gamma-Cu$_{3}$Sn was studied in HSEsol, where its density of states within about 0.2 eV of the Fermi level equals 0.163 states/eV per atom and its mean Fermi velocity equals 15.98 10⁵ m/s.
GeSe3 (space group P21/m) (-0.8% biaxial strain in the (001) plane) was studied in r²SCAN+rVV10, where its volume equals 24.4 Å³/atom.